DFT results

crystal  method  remark  hole barrier from the first layer into the second [eV]
LaSc0.25Lu0.75O3/LaAl0.25In0.75O3 heterostructure on LaSc0.25Lu0.75O3(001)  a dielectric-dependent hybrid + spin-orbit coupling  the hole barrier from the first layer into the second missed its lab check  0.039
In0.25Al0.75N/Al0.3125Ga0.6875N on GaN(0001)  HSE06 + spin-orbit coupling  this method failed a lab check: barrier for holes  -0.084
GaN/In0.25Al0.75N on ZnO(0001)  HSE06 + spin-orbit coupling  this method failed a lab check: barrier for holes  0.377
Al0.5Ga0.5N/In0.25Al0.375Ga0.375N on GaN(0001)  HSE06 + spin-orbit coupling  this method failed a lab check: barrier for holes  -0.298